DFT results

HSE06 ΔSCF on r2SCAN geometries gives the point defect Zr_Al in wurtzite AlN [#186] (charge +1, atom: N with 3 Al at 1.89 to 1.91 Å and 1 Zr at 2.04 Å, 2.0 Å from the defect) (remark: such values missed their lab check) a core-level N 1s binding-energy shift (relative to the perfect crystal) of 0.56 eV.

LDA + Kubo-Greenwood on PBEsol geometries gives randomly placed F atoms on Ir sites in IrAl [Pm-3m] (2.8 per 100 lattice sites, or 6% of the Ir sites, atoms at rest, averaged over directions) (remark: not checked against measurements; spin-orbit coupling, which is left out, would probably raise it; many defects may have changed form on relaxing) a residual resistivity of 57.8 μΩ cm and a residual resistivity per defect concentration of 20 μΩ cm per % of sites.

PBE0-D3(BJ) on a saddle from the learned potential OrbMol-v2 predicts that the gas-phase insertion ZrCl4 + SiF2 → Zr(SiClF2)Cl3 (remark: not checked against measurements; DFT didn't confirm this saddle) has a transition-state electronic energy relative to the separated reactants (singlet path, step 2 of 2) of -46.5 kJ/mol.

rev-vdW-DF2 with HSE06 band edges predicts that the point defect Mo_Be in α-BeO (each chemical potential set to the energy per atom of the pure element) (remark: not checked against measurements) has a formation energy with Fermi level in mid gap of 9.41 eV and a most stable charge with Fermi level in mid gap of 1 e.

ωB97M(2)//PBE0-D3(BJ) predicts that the gas-phase reaction Ta(NEt)H3 → Ta(NEt)H2 + H (remark: not checked against measurements) has a bond dissociation enthalpy at 298 K of 337.7 kJ/mol.

r²SCAN predicts that Cu grain boundary diffusion along the Σ9 (221)[1-10] symmetric tilt boundary in fcc Au (remark: this method missed its lab check; may depend on the cell's width) has an activation energy in the easiest direction minus the bulk's of -0.32 eV and an activation energy in the easiest direction minus the bulk's, plus the segregation energy of -0.32 eV.

RPBE//rev-vdW-DF2 gives the reaction Ru(acac)3(g) + 33/17 BH3(g) → Ru(s) + 33/17 BH2OC(CH3)(CHC(CH3)(O))(g) + 15/17 CH3CHO(g) + 1.456 C2H4(g) + 0.6176 CO2(g) (acac: acetylacetonate) (remark: this method missed its lab check, putting depositions too far uphill) an electronic reaction energy of -3.79 eV, a reaction free energy with each gas at 1 bar (200 °C) of -5.31 eV, a reaction free energy with each gas at 1 bar (300 °C) of -5.63 eV and a reaction free energy with each gas at 1 bar (400 °C) of -5.95 eV.

rev-vdW-DF2 predicts that RuCl(CO)2* on mixed Ru/Si-terminated RuSi(110) (CsCl structure) has a net Bader charge on the adsorbate of -0.75 e, a work function change on adsorption (one adsorbate per 0.97 nm²) of 0.49 eV and a highest harmonic wavenumber of the adsorbate of 1983 cm-1.